a dielectric-dependent hybrid + spin-orbit coupling gives β-AlGaO3/β-Al0.75In0.25GaO3 on β-AlGaO3(001) an electron barrier from the first layer into the second of -0.576 eV, a calculated first layer's gap of 6.35 eV and a calculated second layer's gap of 5.63 eV.